Computed values

In experiments on La2CuO4 (Cmce), the density is 7.03 g/cm³ (single crystal, annealed in N2). According to r²SCAN+rVV10, T-lanthanum cuprate (I4/mmm, no. 139) has a ρ_calc of 7.22 g/cc, a ΔE vs. competing phases of 17 meV/atom and a cohesive energy E_c of 6.34 eV/atom.